Simulation summary

amorphous Ta2O5, reaction Ta-O + H2O → Ta-OH + H-O of one molecule with one Ta-O bond, at one 2.05 Å bond picked as typical, with the attacked Ta bonded to 6 O, and the leaving O to 3 Ta at angles of 108° and 124° to the bond, with the molecule beside it, before it reacts by r²SCAN+rVV10 (remark: a learned potential made the glass; other bonds change too) → separation between the Ta under attack and the departing O 2.16 angstrom, distance from the molecule-derived O to the attacked Ta site 2.55 angstrom, d(O_molecule–H_transferred) 1.02 angstrom, leaving O–transferred H separation 2.47 angstrom